DFT results

r²SCAN predicts that a-HfSiO4 with a Ru3Rh overlayer (remark: a learned potential made the glass; this method failed a lab check: effective work function on HfO₂) has an effective work function of 4.78 eV. r²SCAN predicts that HfMn on amorphous Al2O3 (remark: a learned potential made the glass; this method failed a lab check: effective work function on HfO₂) has an effective work function of 3.49 eV. r²SCAN predicts that Bi3Cu on amorphous HfO2 (remark: a learned potential made the glass; this method failed a lab check: effective work function on HfO₂) has an effective work function of 4.47 eV. r²SCAN gives a-SiO2 with an InMo overlayer (remark: a learned potential made the glass) an effective work function of 4.24 eV, a work function of the parted electrode of 4.22 eV and a unrelaxed work of separation of 0.077 J/m².